Computed values

hexagonal Ir2Ac2I in P6_3/mmc by phonons alone in r²SCAN, at 300 K => electronic mean free path ℓ at T = 300 K calculated with r²SCAN 2.2 nm
LiPt3Zn2H in P4/mmm by phonons alone in r²SCAN, at 300 K => electronic mean free path ℓ at T = 300 K calculated with r²SCAN 29.3 nm
tetragonal NiY2Sb4 in P-4m2 by phonons alone in r²SCAN, at 300 K => electronic mean free path ℓ at T = 300 K calculated with r²SCAN 7.2 nm
tetragonal SnGa3Ba in I4mm by phonons alone in r²SCAN, at 300 K => electronic mean free path ℓ at T = 300 K calculated with r²SCAN 11.2 nm
hexagonal HgRhCaH in P-6m2 by phonons alone in r²SCAN, at 300 K => electronic mean free path ℓ at T = 300 K calculated with r²SCAN 13.7 nm
tetragonal AlIr2Mg in P4/mmm by phonons alone in r²SCAN, at 300 K => electronic mean free path ℓ at T = 300 K calculated with r²SCAN 50.3 nm
PaAs2 in P4/nmm by phonons alone in r²SCAN, at 300 K => electronic mean free path ℓ at T = 300 K calculated with r²SCAN 6.2 nm
hexagonal In2Pd3Sr in P6mm by phonons alone in r²SCAN, at 300 K => electronic mean free path ℓ at T = 300 K calculated with r²SCAN 22.1 nm
hexagonal ZnBaSi in P6_3/mmc by phonons alone in r²SCAN, at 300 K => electronic mean free path ℓ at T = 300 K calculated with r²SCAN 9.5 nm
cubic GaNiSi in F-43m by phonons alone in r²SCAN, at 300 K => electronic mean free path ℓ at T = 300 K calculated with r²SCAN 12.5 nm
tetragonal Al5NiSc in P4/mmm by phonons alone in r²SCAN, at 300 K => electronic mean free path ℓ at T = 300 K calculated with r²SCAN 16.9 nm
orthorhombic ScHoB4 in Immm by phonons alone in r²SCAN, at 300 K => electronic mean free path ℓ at T = 300 K calculated with r²SCAN 10.3 nm